amorphous HfO2 with 6.7 OH per nm², reaction O-H* + Ti(NMe2)4 → O-Ti(NMe2)3* + HNMe2 (Ti(NMe2)4 = tetrakis(dimethylamido)titanium), 1.19 nm² cell, gas at 10 Pa / transition-state theory on HSE06-D3(BJ)//r2SCAN+rVV10 (remark: r2SCAN+rVV10 missed its lab check on sticking probabilities; one patch of a glass that a learned potential made; other bonds change too) / log10(k_−1/s⁻¹) for the reverse step at 250 °C 6.6 / log10 of the reactive sticking probability at 250 °C 0.0
a-Si3N4 slab terminated by NH2 (4.3 nm⁻²) and NH (4.3 nm⁻²), reaction N-H* + Hf(OtBu)4 → N-Hf(OtBu)3* + tBuOH (Hf(OtBu)4 = tetrakis(tert-butoxo)hafnium) at a full inhibitor layer of acetylacetone (enol) (bound by Hacac + NH2* → C5H7O2* + NH3; 3.4 per nm²), less one molecule per cell,, 10 Pa gas pressure, 1.16 nm² cell / transition-state theory on optB88-vdW//r2SCAN+rVV10 (remark: not checked against measurements; a higher saddle may lie on the way; its edge-sharing tetrahedra may be unusually reactive; one patch of a glass that a learned potential made; the slab has a lower form; with estimated vibrations) / log10(k_−1/s⁻¹) for the reverse step at 250 °C 12.8 / log10 of the reactive sticking probability at 250 °C -32.1
Cu (111), bare, reaction [CH2O3S]H* + RuO4 → [CH2O3S]ORuO2(OH)* at a full inhibitor layer of methanesulfonic acid (bound by MeSO3H → CH3SO3* + ½ H2; 5.4 per nm²), 10 Pa gas pressure, 1.48 nm² cell / transition-state theory on r2SCAN+rVV10 (remark: not checked against measurements; an unconfirmed saddle; the reference layer relaxed to a lower form; with estimated vibrations) / log10(k_−1/s⁻¹) for the reverse step at 250 °C -5.8 / log10 of the reactive sticking probability at 250 °C -11.5
amorphous Al2O3 with 7.2×10¹⁴ OH/cm², reaction O-H* + GeCl4 → O-GeCl3* + HCl, 10 Pa gas pressure, 1.11 nm² cell / transition-state theory on r2SCAN+rVV10 (remark: this method missed its lab check on sticking probabilities; one patch of a glass that a learned potential made; the slab has a lower form) / log10(k_−1/s⁻¹) for the reverse step at 250 °C 9.4 / log10 of the reactive sticking probability at 250 °C 0.0
W (110), bare, reaction MoO2Cl2 → MoO2Cl* + Cl* at a full inhibitor layer of trimethoxy(propyl)silane (bound by Si(nPr)(OMe)3 → SiC5H13O2* + CH2O* + ½ H2; 2.0 per nm²), less one molecule per cell,, 10 Pa gas pressure, 1.48 nm² cell / transition-state theory on rev-vdW-DF2//r2SCAN+rVV10 (remark: not checked against measurements; a higher saddle may lie on the way; from a constrained structure, not a true saddle; the reference layer relaxed to a lower form; with estimated vibrations) / log10(k_−1/s⁻¹) for the reverse step at 400 °C 10.2 / log10 of the reactive sticking probability at 400 °C 0.0
Ru (0001), bare, reaction [C4H10O3P]H* + Hf(NEtMe)4 → [C4H10O3P]Hf(NEtMe)3* + HNEtMe (Hf(NEtMe)4 = tetrakis(ethylmethylamido)hafnium) at a full inhibitor layer of butylphosphonic acid (bound by BuPO3H2 → PC4H10O3* + ½ H2; 5.7 per nm²), less one molecule per cell,, 10 Pa gas pressure, 1.57 nm² cell / transition-state theory on rev-vdW-DF2//r2SCAN+rVV10 (remark: not checked against measurements; a chelated product may be lower; a higher saddle may lie on the way; a product has no bond to the surface, and might desorb; from a constrained structure, not a true saddle; the reference layer relaxed to a lower form; with estimated vibrations) / log10(k_−1/s⁻¹) for the reverse step at 250 °C -16.5
amorphous SiO2 with 4.1×10¹⁴ OH/cm², reaction O-H* + SiH3Cl → O-SiH3* + HCl, 10 Pa gas pressure, 1.45 nm² cell / transition-state theory on optB88-vdW//r2SCAN+rVV10 (remark: r2SCAN+rVV10 missed its lab check on sticking probabilities; one patch of a glass that a learned potential made; the reference surface relaxed to a lower form; the slab has a lower form) / log10(k_−1/s⁻¹) for the reverse step at 250 °C 1.7 / log10 of the reactive sticking probability at 250 °C -8.9
bare C54-TiSi2(001), reaction Hf(NMe2)4 → C8H23HfN4* + H* (by C-H scission; Hf(NMe2)4 = tetrakis(dimethylamido)hafnium) at a full inhibitor layer of butanethiol (bound by BuSH → C4H9S* + H*; 5.1 per nm²), 1.57 nm² cell, gas at 10 Pa / transition-state theory on rev-vdW-DF2//r2SCAN+rVV10 (remark: not checked against measurements; a higher saddle may lie on the way; a product has no bond to the surface, and might desorb; an unconfirmed saddle; the slab has a lower form; with estimated vibrations) / log10(k_−1/s⁻¹) for the reverse step at 250 °C -2.4
bare TiN(100), reaction [C5H7O2]* + WCl5 → Cl* + [C5H7O2]WCl4* at a full inhibitor layer of acetylacetone (enol) (bound by Hacac → C5H7O2* + ½ H2; 3.4 per nm²), 1.78 nm² cell, gas at 10 Pa / transition-state theory on optB88-vdW//r2SCAN+rVV10 (remark: not checked against measurements; each molecule is taken to wait as the bound ion; other bonds change too; with estimated vibrations) / log10(k_−1/s⁻¹) for the reverse step at 400 °C -1.0
bare Mo(110), reaction C4H9S* + H2O → BuSH + OH* at a full inhibitor layer of butanethiol (bound by BuSH → C4H9S* + ½ H2; 5.9 per nm²), 1.54 nm² cell, gas at 10 Pa / transition-state theory on optB88-vdW//r2SCAN+rVV10 (remark: r2SCAN+rVV10 missed its lab check on layers' densities and losses; a higher saddle may lie on the way) / log10(k_−1/s⁻¹) for the reverse step at 250 °C 11.6 / log10 of the reactive sticking probability at 250 °C -13.0
hydroxylated m-ZrO2(-111) surface (4.5 bridging OH/nm²), reaction MoCl5 → MoCl4* + Cl* at a full inhibitor layer of bis(dimethylamino)dimethylsilane (bound by SiMe2(NMe2)2 + H* → SiC4H12N* + C2H7N; 2.3 per nm²), less one molecule per cell,, 10 Pa gas pressure, 1.33 nm² cell / transition-state theory on rev-vdW-DF2//r2SCAN+rVV10 (remark: not checked against measurements; from a constrained structure, not a true saddle; in the adsorbed product the ligand only bridges to the surface; other bonds change too; with estimated vibrations) / log10(k_−1/s⁻¹) for the reverse step at 400 °C 8.4